{"compound": "orthorhombic Al6As5Sb", "space_group": "Pmm2, orthorhombic", "system": "substitutional Ge on the Al site (site 1 of 4), sublattice concentration 1/12", "method": "r2SCAN+rVV10", "energy of substitution [eV]": 1.82}
{"compound": "cubic AlPtTa", "space_group": "F-43m, cubic", "method": "HSE", "m_e* [m_0]": 0.20}
{"compound": "rhombohedral Mo2W2Ta", "space_group": "R-3m, rhombohedral", "system": "(0001) slab, 4.6 Å thick film", "method": "vdW-DF-cx", "work function [eV]": 3.56}
{"compound": "InGaS2", "space_group": "P63mc", "system": "sheet, 1 layer", "method": "vdW-DF-cx", "remark": "doubtful: it includes the strain energy of another functional's geometry", "ΔE_f [eV per atom]": -0.61}
{"compound": "tetragonal Rh2TaHf3", "space_group": "P4/mmm, tetragonal", "system": "(110) slab, 6.9 Å thick film", "method": "GGA-PBEsol", "surface energy σ [J/m^2]": 2.14}
{"compound": "trigonal Al3Cu2Ag3", "space_group": "P3m1, trigonal", "system": "neutral Cu-on-Al antisite (next to 3 Ag and 9 Al), supercell size: 32 atoms", "method": "r²SCAN", "average outward movement of the atoms coordinating the defect site [Å]": -0.021, "maximum host-atom displacement Δr_max [Å]": 0.050}
{"compound": "tetragonal MoNb3", "space_group": "P4/mmm, tetragonal", "system": "neutral vacancy on the Mo sublattice, Mo-rich case, periodic cell with 32 atoms", "method": "r2SCAN+rVV10", "energy of formation [eV]": 3.27}
{"compound": "trigonal NaKRbSb", "space_group": "P-3m1, trigonal", "system": "substitutional As on the Sb site, sublattice concentration 1/8", "method": "HSE", "theoretical max. energy gap near E_F [eV]": 0.836, "theoretical HOMO-LUMO gap [eV]": 0.836}
{"compound": "tetragonal SnCdS2", "space_group": "P4/mmm, tetragonal", "method": "SCAN", "electronic density of states near the Fermi level (within about 0.4 eV) [states/eV per atom]": 0.138}
{"compound": "two-layer pseudowollastonite (CaSiO3)", "space_group": "C2/c", "system": "Nb substituting for Si (site 1 of 2), 1 in 6", "method": "mTASK", "remark": "doubtful: differences from other cells or methods may come from unequal k-meshes, smearings or other settings", "largest on-site spin moment [μB]": 0.843}
{"compound": "monoclinic Al2In3P4As", "space_group": "C2, monoclinic", "method": "mTASK", "theoretical electronic band gap [eV]": 2.85}
{"compound": "tetragonal Bi3Hg4K", "space_group": "P4/mmm, tetragonal", "method": "HSE", "electronic density of states near the Fermi level (within about 0.4 eV) [states/eV per atom]": 0.297}